Si0.03125Ge0.96875/In0.1875Al0.8125As0.9375Sb0.0625 on Ge(110) by HSE06 with spin–orbit coupling (remark: this method failed a lab check: barrier for electrons) => CBO (In0.1875Al0.8125As0.9375Sb0.0625 relative to Si0.03125Ge0.96875) -0.0398 eV
Zn0.0625Cd0.9375Se/Zn0.25Mg0.75Se on Zn0.125Cd0.875Se(001) by HSE06 with spin–orbit coupling => CBO (Zn0.25Mg0.75Se relative to Zn0.0625Cd0.9375Se) 1.01 eV, VBO (Zn0.0625Cd0.9375Se relative to Zn0.25Mg0.75Se) 0.498 eV, computed Eg(Zn0.0625Cd0.9375Se) 1.41 eV, computed Eg(Zn0.25Mg0.75Se) 2.92 eV
InP/Zn0.875Mg0.125S0.3125Te0.6875, pseudomorphic on InP(110) by HSE06 with spin–orbit coupling (remark: this method failed a lab check: barrier for electrons) => CBO (Zn0.875Mg0.125S0.3125Te0.6875 relative to InP) 0.579 eV
In0.1875Al0.8125As/GaAs on In0.1875Al0.8125As(001) by HSE06 with spin–orbit coupling => CBO (GaAs relative to In0.1875Al0.8125As) -0.367 eV, VBO (In0.1875Al0.8125As relative to GaAs) -0.533 eV, computed Eg(In0.1875Al0.8125As) 1.97 eV, computed Eg(GaAs) 1.07 eV
GaSb/In0.75Al0.25As0.4375Sb0.5625, pseudomorphic on GaSb(001) by HSE06 with spin–orbit coupling => CBO (In0.75Al0.25As0.4375Sb0.5625 relative to GaSb) -0.308 eV, VBO (GaSb relative to In0.75Al0.25As0.4375Sb0.5625) 0.216 eV, computed Eg(GaSb) 0.589 eV, computed Eg(In0.75Al0.25As0.4375Sb0.5625) 0.497 eV
In0.3125Al0.25Ga0.4375P/In0.5Al0.1875Ga0.3125P on GaAs(001) by HSE06 with spin–orbit coupling => CBO (In0.5Al0.1875Ga0.3125P relative to In0.3125Al0.25Ga0.4375P) 0.0844 eV, VBO (In0.3125Al0.25Ga0.4375P relative to In0.5Al0.1875Ga0.3125P) 0.0320 eV, computed Eg(In0.3125Al0.25Ga0.4375P) 2.04 eV, computed Eg(In0.5Al0.1875Ga0.3125P) 2.16 eV
Al0.125Ga0.875As0.8125P0.1875/Al0.5Ga0.5As0.9375P0.0625, pseudomorphic on Al0.5Ga0.5P(001) by HSE06 with spin–orbit coupling => CBO (Al0.5Ga0.5As0.9375P0.0625 relative to Al0.125Ga0.875As0.8125P0.1875) -0.176 eV, VBO (Al0.125Ga0.875As0.8125P0.1875 relative to Al0.5Ga0.5As0.9375P0.0625) 0.155 eV, computed Eg(Al0.125Ga0.875As0.8125P0.1875) 1.66 eV, computed Eg(Al0.5Ga0.5As0.9375P0.0625) 1.63 eV
β-Al1.25Ga0.75O3/β-AlGaO3 on β-Al1.5Ga0.5O3(−201) by a dielectric-dependent hybrid with spin–orbit coupling => CBO (β-AlGaO3 relative to β-Al1.25Ga0.75O3) -0.219 eV, computed Eg(β-Al1.25Ga0.75O3) 6.75 eV, computed Eg(β-AlGaO3) 6.46 eV
Pb0.5Ba0.5TiO3/SrTi0.5Sn0.5O3, pseudomorphic on GdScO3(001) by a dielectric-dependent hybrid with spin–orbit coupling (remark: this method failed a lab check: barrier for electrons) => CBO (SrTi0.5Sn0.5O3 relative to Pb0.5Ba0.5TiO3) 1.43 eV
Sr0.5Ba0.5HfO3/La0.5Bi0.5In0.5Y0.5O3, pseudomorphic on La0.5Bi0.5In0.5Y0.5O3(001) by a dielectric-dependent hybrid with spin–orbit coupling (remark: this method failed a lab check: barrier for electrons) => CBO (La0.5Bi0.5In0.5Y0.5O3 relative to Sr0.5Ba0.5HfO3) -0.804 eV
β-Al0.25In0.5Ga1.25O3/β-Al1.25Ga0.75O3 on β-Ga2O3(010) by a dielectric-dependent hybrid with spin–orbit coupling => CBO (β-Al1.25Ga0.75O3 relative to β-Al0.25In0.5Ga1.25O3) 1.57 eV, computed Eg(β-Al0.25In0.5Ga1.25O3) 4.58 eV, computed Eg(β-Al1.25Ga0.75O3) 6.37 eV
InP/Ga0.1875In0.8125P, pseudomorphic on In0.6875Ga0.3125As(001) by HSE06 with spin–orbit coupling => CBO (Ga0.1875In0.8125P relative to InP) 0.0448 eV, VBO (InP relative to Ga0.1875In0.8125P) -0.0845 eV, computed Eg(InP) 1.27 eV, computed Eg(In0.8125Ga0.1875P) 1.23 eV
Cd0.625Zn0.375Se/Zn0.5625Cd0.125Mg0.3125Se0.375Te0.625, pseudomorphic on InP(001) by HSE06 with spin–orbit coupling => CBO (Zn0.5625Cd0.125Mg0.3125Se0.375Te0.625 relative to Cd0.625Zn0.375Se) 0.833 eV, VBO (Cd0.625Zn0.375Se relative to Zn0.5625Cd0.125Mg0.3125Se0.375Te0.625) -0.488 eV, computed Eg(Zn0.375Cd0.625Se) 1.62 eV, computed Eg(Zn0.5625Cd0.125Mg0.3125Se0.375Te0.625) 1.96 eV
Ge0.65625Si0.34375/Si, pseudomorphic on Si0.4375Ge0.5625(001) by HSE06 with spin–orbit coupling => CBO (Si relative to Ge0.65625Si0.34375) -0.587 eV, VBO (Ge0.65625Si0.34375 relative to Si) 0.396 eV, computed Eg(Si0.34375Ge0.65625) 0.941 eV, computed Eg(Si) 0.750 eV
Ga0.875In0.125As/Al0.9375Ga0.0625As0.75Sb0.25, pseudomorphic on GaAs(001) by HSE06 with spin–orbit coupling => CBO (Al0.9375Ga0.0625As0.75Sb0.25 relative to Ga0.875In0.125As) 0.206 eV, VBO (Ga0.875In0.125As relative to Al0.9375Ga0.0625As0.75Sb0.25) 0.113 eV, computed Eg(In0.125Ga0.875As) 1.09 eV, computed Eg(Al0.9375Ga0.0625As0.75Sb0.25) 1.41 eV
Al0.6875Ga0.3125As0.5625P0.4375/AlP, pseudomorphic on GaP(001) by HSE06 with spin–orbit coupling => CBO (AlP relative to Al0.6875Ga0.3125As0.5625P0.4375) -0.242 eV, VBO (Al0.6875Ga0.3125As0.5625P0.4375 relative to AlP) 0.647 eV, computed Eg(Al0.6875Ga0.3125As0.5625P0.4375) 1.80 eV, computed Eg(AlP) 2.20 eV